At the DFT (r2SCAN) level, wurtzite Al0.75Sc0.25N with La on 8.33% of the cation sites ((0001) film at +2% biaxial strain, one quasi-random Al32Sc12La4N48 cell) (remark: not checked against measurements) shows an open-circuit LA velocity along c, vL^D of 8.22 km s⁻¹.

At the transition-state theory on rev-vdW-DF2//r2SCAN+rVV10 level, the reaction aniline → NHPh* + H* (by N-H scission) on bare copper(100) (supercell area 1.01 nm², p_gas = 10 Pa) (remark: this method missed its lab check on sticking probabilities; assumes that the H is carried off) shows a lg(r_net / s⁻¹) per site, competing pathways excluded, T = 150 °C of -1.6, a lg(r_net / s⁻¹) per site, competing pathways excluded, T = 250 °C of -1.4, a lg(r_net / s⁻¹) per site, competing pathways excluded, T = 350 °C of -1.3 and a lg(r_net / s⁻¹) per site, competing pathways excluded, T = 450 °C of -1.1.